Calculated properties

Crystal; Case; Theory; Remark; net Cu gain per ALD cycle at a substrate temperature of 200 °C [atoms/nm²]; net Cu gain per ALD cycle at a substrate temperature of 300 °C [atoms/nm²]; net Cu gain per ALD cycle at a substrate temperature of 400 °C [atoms/nm²]
thermal ALD of Cu on Cu(111) from Cu(P(CH3)3)Cp, then CH3CH2I, then H2; doses: 10 Pa for 2 s then 100 Pa for 10 s then 100 Pa for 10 s, with 5 s purges; a mean-field microkinetic model on optB88-vdW//rev-vdW-DF2 (worse than guessing on published processes); "this model missed its lab check; the precursor already loosens a ligand as it lands; the model has no sink for the precursor's carbon, so any that stays limits growth; self-limited growth"; 2.2; 3.4; 4.2